Simulation summary

PET-OMat-S (machine-learned potential) run on CaAu2 (P6/mmm) finished: Hill shear modulus = 14.01 GPa, E_VRH = 38.82 GPa, C11 = 110.5 GPa, C12 = 97.13 GPa, C13 = 25.26 GPa, C33 = 58.48 GPa
SevenNet-0 (machine-learned potential) run on Ti3MoCu3 (R3m) (remark: doubtful: it relaxed to a cell whose proportions differ from the given one's by over 8%) finished: Hill shear modulus = 16.03 GPa, E_VRH = 46.19 GPa, C11 = 160.9 GPa, C12 = 102.8 GPa, C13 = 114.7 GPa, C33 = 195.1 GPa
DFT-PBEsol run on ZnInPTe (R3m) finished: Hill shear modulus = 27.52 GPa, E_VRH = 71.39 GPa, C11 = 103.4 GPa, C12 = 40.34 GPa, C13 = 32.88 GPa
MACE-MPA-0 (machine-learned potential) run on Ta3Ir4Co (P4/mmm) finished: Hill shear modulus = 91.84 GPa, E_VRH = 247.8 GPa, C11 = 390.7 GPa, C12 = 173.3 GPa, C13 = 231.7 GPa, C33 = 431.9 GPa